Calculated properties

CsHfNiS3 in No. 2
functional: r²SCAN
Cs 5p PDOS per atom integrated over occupied states: 6.0
occupied Cs 5p band center relative to the valence band maximum: -9.14 eV
Ni 3d PDOS per atom integrated over occupied states: 8.7
occupied Ni 3d band center relative to the valence band maximum: -1.92 eV
Hf 5d PDOS per atom integrated over occupied states: 2.7
S 3p PDOS per atom integrated over occupied states: 4.8

SrCu4Al2 in I4/mcm
functional: r²SCAN
Cu 3d PDOS per atom integrated over occupied states: 9.8
mean energy of the filled copper 3d states measured from the Fermi level: -3.33 eV
Al 3p PDOS per atom integrated over occupied states: 2.8
mean energy of the filled aluminum 3p states measured from the Fermi level: -2.80 eV

Co2Fe12O24Zn3 in No. 44
functional: r2SCAN+U
Zn 3d PDOS per atom integrated over occupied states: 9.9
occupied Zn 3d band center relative to the valence band maximum: -4.81 eV
Co 3d PDOS per atom integrated over occupied states: 6.9
occupied Co 3d band center relative to the valence band maximum: -4.65 eV
Fe 3d PDOS per atom integrated over occupied states: 5.6
occupied Fe 3d band center relative to the valence band maximum: -5.97 eV

AuLa2Pt2 in No. 127
functional: r²SCAN
La 5d PDOS per atom integrated over occupied states: 2.1
mean energy of the filled lanthanum 5d states measured from the Fermi level: -3.08 eV
La 4f PDOS per atom integrated over occupied states: 0.2
mean energy of the filled lanthanum 4f states measured from the Fermi level: -2.65 eV
Pt 5d PDOS per atom integrated over occupied states: 9.0
mean energy of the filled platinum 5d states measured from the Fermi level: -3.33 eV

Ge10Lu5Rh4 in No. 127
functional: r²SCAN
Ge 4s PDOS per atom integrated over occupied states: 1.3
mean energy of the filled germanium 4s states measured from the Fermi level: -8.97 eV
Ge 4p PDOS per atom integrated over occupied states: 2.8
mean energy of the filled germanium 4p states measured from the Fermi level: -3.42 eV

AlAu4Ga in No. 123
functional: r²SCAN
Au 5d PDOS per atom integrated over occupied states: 9.6
mean energy of the filled gold 5d states measured from the Fermi level: -5.01 eV
Ga 4s PDOS per atom integrated over occupied states: 1.4
mean energy of the filled gallium 4s states measured from the Fermi level: -6.29 eV
Ga 4p PDOS per atom integrated over occupied states: 2.3
mean energy of the filled gallium 4p states measured from the Fermi level: -4.43 eV

Pt9SbSc2 in No. 123
functional: r²SCAN
Sb 5p PDOS per atom integrated over occupied states: 3.0
mean energy of the filled antimony 5p states measured from the Fermi level: -5.87 eV

Ba4Au in Cm
functional: r²SCAN
Ba 5p PDOS per atom integrated over occupied states: 6.0
mean energy of the filled barium 5p states measured from the Fermi level: -14.62 eV
Au 5d PDOS per atom integrated over occupied states: 9.8
mean energy of the filled gold 5d states measured from the Fermi level: -4.49 eV